Simulation summary

1. CrRh4 (space group I4/m, #87), +1% uniaxial strain along [100]: PBEsol (remark: without LO-TO splitting) maximum zone-center phonon frequency (no LO-TO splitting) 230 cm⁻¹
2. FePd7 (space group Fm-3m, #225): PBEsol (remark: without LO-TO splitting) maximum zone-center phonon frequency (no LO-TO splitting) 247 cm⁻¹